hafnium zirconate (Pc, monoclinic), Sr–W defect pair (Sr_Hf–W_Hf), polar orthorhombic phase, Hf and Zr in alternate (001) planes, charge +1, spin 1/2, about C1 symmetry, nucleus: Zr with 7 O at 2.03 to 2.29 Å, 4.02 Å from the atom with the most spin; HSE06 (remark: this charge is never the stable one; the isotropic part is numerically unsure by about 3 MHz; the isotropic part lacks core polarization); principal ⁹¹Zr hyperfine value (smallest in size): -10.8 MHz; principal ⁹¹Zr hyperfine value (middle in size): -11.0 MHz; principal ⁹¹Zr hyperfine value (largest in size): -26.0 MHz
monoclinic zirconium oxide (P2_1/c, monoclinic), C–Ge defect pair (C_O–Ge_Zr), charge -1, spin 1/2, on the O site with 4 Zr at a mean 2.21 Å, about C1 symmetry, nucleus: Zr with 6 O at 2.02 to 2.34 Å and 1 C at 2.32 Å, 2.32 Å from the atom with the most spin; HSE06 (remark: this charge is never the stable one; the isotropic part is numerically unsure by about 3 MHz; the isotropic part lacks core polarization); principal ⁹¹Zr hyperfine value (smallest in size): -9.05 MHz; principal ⁹¹Zr hyperfine value (middle in size): -11.1 MHz; principal ⁹¹Zr hyperfine value (largest in size): -21.6 MHz